Computed values

compound, system, method, remark, mean bond length in cation layer 7 (counted from the polarization's positive face) [Å], mean bond length in cation layer 8 (counted from the polarization's positive face) [Å]
vacuum-separated Hf0.5Zr0.5O2 (001) slab containing 8 cation planes and constructed from the non-centrosymmetric orthorhombic structure (space group Pca2_1), "polar axis c, Hf and Zr in alternate planes, with 1 × (OH⁻ added on the positive face and H⁺ added on the negative face) per 26 Å² cell", r²SCAN+rVV10, not checked against measurements, 2.140, 2.100